A surface O atom (bonded to 2 Zr, and to Hf of the adsorbate; 0.8 Å below the adsorbate-free surface's top heavy atom; one of 2 alike) beside the adsorbed product of the step O-HfCl3* + H2O → O-HfCl2(OH)* + HCl (earlier: HfCl4 binds at O-H and loses Cl as HCl) on hydroxylated (001) surface of monoclinic ZrO2 with 7.5 bridging OH groups per nm² (coverage 0.93 per nm²) was studied in r2SCAN+rVV10 (remark: the product may have lower forms), where its length of the shortest oxygen–zirconium bond equals 2.08 Å, its longest O–Zr bond length equals 2.10 Å and its substrate–adsorbate bond distance d(O–Hf) equals 2.11 Å.